DFT results

InGaZnO4 quenched into the amorphous state at 3 K ps⁻¹, In atom (with a share of the trapped electrons; neighbours O at 2.13, 2.15 and 2.16 Å; nearest metal Ga at 2.60 Å; 2.11 Å from the defect) at an O vacancy holding one H (charge -1; as H on metal; the missing O was bonded to 1 Ga and 3 Zn; nearest metals Zn at 2.0 Å, Ga at 2.0 Å, In at 2.1 Å, Zn at 2.8 Å and Ga at 2.9 Å); r2SCAN ΔSCF (remark: not checked against measurements; a learned potential made the glass; metals trap two of the electrons, and in HSE06 such forms are almost never as stable as charge +1; without the cell's charged background, about 0.2 eV higher per unit of positive charge); In 3d core-level binding energy shift relative to the In average in the defect-free film -0.07 eV
N(CH3)2 adlayer on the Co/Si-terminated CoSi(100) surface, lateral cell area: 1.17 nm²; r2SCAN+rVV10//rev-vdW-DF2 (remark: not checked against measurements; the slab's lower magnetic state isn't used); Ē_f per adsorbate (θ = 0.9 nm⁻², zero of energy: CH4(g), NH3(g), H2(g)) 0.90 eV; Ē_f per adsorbate (θ = 1.7 nm⁻², zero of energy: CH4(g), NH3(g), H2(g)) 0.91 eV; Ē_f per adsorbate (θ = 2.6 nm⁻², zero of energy: CH4(g), NH3(g), H2(g)) 0.98 eV; Ē_f per adsorbate (θ = 3.4 nm⁻², zero of energy: CH4(g), NH3(g), H2(g)) 1.03 eV; Ē_f per adsorbate (θ = 4.3 nm⁻², zero of energy: CH4(g), NH3(g), H2(g)) 1.14 eV; Ē_f per adsorbate (θ = 5.1 nm⁻², zero of energy: CH4(g), NH3(g), H2(g)) 1.41 eV
gaseous AlMe(NEt2), name: (diethylamido)(methyl)aluminium; ωB97X-D3(BJ); Al–C distance (center to ligand) 1.973 angstrom; r(Al-N) 1.789 angstrom; angle between the Al–C and Al–N bonds 117 degrees
gas-phase dissociative electron attachment e⁻ + MoCpBr → MoCp⁻ + Br; B2GP-PLYP-D3(BJ)//ωB97X-D3(BJ) (remark: not checked against measurements); thermochemical threshold at 0 K 3.97 eV
NH2/NH-terminated amorphous Si3N4 (4.3 NH2/nm², 4.3 NH/nm²), reaction N-H* + Ru(EtCp)2 → N-Ru(EtCp)* + EtCpH (Ru(EtCp)2 = bis(ethylcyclopentadienyl)ruthenium) at a full inhibitor layer of benzoic acid (bound by PhCOOH + NH2* → C7H5O2* + NH3; 4.3 per nm²), less one molecule per cell,, slab cell with a surface area of 1.16 nm²; optB88-vdW//r2SCAN+rVV10 (remark: not checked against measurements; from a constrained structure, not a true saddle; its edge-sharing tetrahedra may be unusually reactive; one patch of a glass that a learned potential made; the slab has a lower form); ETS relative to the separated reactants 4.34 eV; activation barrier relative to the adsorbed state 5.39 eV; shift of the transition-state energy by the inhibitor, inhibited less uninhibited surface, each at its best site 3.05 eV
free-standing ZrO2 slab (parent phase: monoclinic P21/c, orientation: (001), cation layers: 6), Cl substituted for O at 2 Cl per O, 1 O replaced per 27 Å² on each face; one-shot HSE06 on r2SCAN+rVV10 orbitals and geometries (remark: not checked against measurements; the k-mesh can miss a band edge); mean electron affinity χ of the two faces, referenced to the bulk conduction band minimum 3.82 eV
gaseous MnMe(CO)3, name: tricarbonyl(methyl)manganese; ωB97M-V without VV10//ωB97X-D3(BJ) (remark: a ground state's spin is unsure); μ_tot 1.82 D
4H-silicon carbide, aluminum-boron pair (Al_Si–B_Si), 4H polytype, charge -1, Cs symmetry, local vibrational mode: the 2nd highest of 3, mostly of atoms other than the defect's B, in a phonon gap; r2SCAN; kinetic energy fraction of the mode localized on a C neighbor at 1.67 Å from the defect B 0.34; kinetic energy fraction of the mode localized on a C neighbor at 1.66 Å from the defect B 0.30; proportion of the vibrational mode's kinetic energy localised on the boron of the defect 0.08
InAs (indium arsenide), boron replacing indium, charge-neutral; r2SCAN + T-matrix and Boltzmann transport (remark: this method missed its lab check; the host's gap nearly or wholly closes in this functional); lattice thermal conductivity κL (300 K, 1e17 defects/cm³) 24.2 W m⁻¹ K⁻¹; phononic thermal conductivity at 300 K with 1 × 10¹⁸ defects per cubic centimeter 24.0 W m⁻¹ K⁻¹; lattice thermal conductivity κl (300 K, 1e19 defects/cm³) 22.2 W m⁻¹ K⁻¹; lattice thermal conductivity κL (300 K, 1e20 defects/cm³) 15.1 W m⁻¹ K⁻¹; 300 K lattice thermal conductivity at a defect density of 1E21 cm-3 6.60 W m⁻¹ K⁻¹
amorphous TiO2 with 4.1 OH per nm², reaction C4H12NOSi* + H2O → C4H13NOSi + OH* at a full inhibitor layer of bis(dimethylamino)dimethylsilane (bound by SiMe2(NMe2)2 + H* → SiC4H12N* + C2H7N; 2.0 per nm²), 1.46 nm² cell, gas at 10 Pa; transition-state theory on optB88-vdW//r2SCAN+rVV10 (remark: r2SCAN+rVV10 missed its lab check on layers' densities and losses; a higher saddle may lie on the way; one patch of a glass that a learned potential made; the loss may only thin the layer); common logarithm of the net per-site reaction rate in s⁻¹ at 150 °C, competition from other reactions ignored -6.1; common logarithm of the net per-site reaction rate in s⁻¹ at 250 °C, competition from other reactions ignored -4.2; common logarithm of the net per-site reaction rate in s⁻¹ at 350 °C, competition from other reactions ignored -3.5; common logarithm of the net per-site reaction rate in s⁻¹ at 450 °C, competition from other reactions ignored -3.0
H-decorated O vacancy near the interface of amorphous HfO2 on amorphous In3GaZn2O8, depth in a-In3GaZn2O8 = 6.4 Å, relative to interface 1; HISS (remark: one site in one model; the glass itself may hold the carrier; the passivant doesn't stay bonded at the defect; a nearby site is lower; a lower state of another sort isn't counted; the same calculation in HSE06 missed its lab check); Fermi level above the amorphous In3GaZn2O8 VBM at which charge states +3 and +1 have equal formation energy 3.16 eV
Ta(CH3NCH2) adsorbed on the nitrogen-terminated (10-11) face of epsilon-phase TaN; RPBE//rev-vdW-DF2 (remark: the same calculation in rev-vdW-DF2 missed its lab check); energy of formation from Ta(s), CH4(g), NH3(g) and H2(g) 2.13 eV
ZrO2 with the monoclinic P21/c structure and dual cation substitution by Y (3.12%) and Nb (3.12%), σ = 0, single SQS configuration, Zr30YNbO64; r2SCAN+rVV10; εr^S (static, mean) 20.2; minimum principal value of the static relative permittivity tensor at fixed strain 16.3; intermediate principal value of the clamped static dielectric tensor 21.3; largest principal static relative permittivity ε^S 23.0
reaction cyclo[CCCHCHCH]* → CCHCHCHC* on Mo/Si-terminated tetragonal MoSi2(110); RPBE//rev-vdW-DF2 (remark: a much lower path may exist); barrier height from the adsorbed reactant to the transition state 1.62 eV
amorphous oxide with a metal composition of In:Ga:Zn = 2:1:2, 12 O atoms (those within 4 Å of the defect) at interstitial H (charge -1; as H on metal; nearest metals Zn at 1.6 Å, In at 2.0 Å, Zn at 2.8 Å, Zn at 3.5 Å and Zn at 3.6 Å); r2SCAN (remark: not checked against measurements; a learned potential made the glass; usually not the lowest form at this charge; without the cell's charged background, about 0.2 eV higher per unit of positive charge); mean initial-state O 1s core-level shift (CLS) in binding energy vs. the same atoms without the defect -0.10 eV
e + TaCl4(OH) → Cl + TaCl3(OH)+ + 2e (dissociative ionization, gas phase); PBE0-D3(BJ)//ωB97X-D3(BJ) (remark: not checked against measurements); thermochemical threshold at 0 K 10.52 eV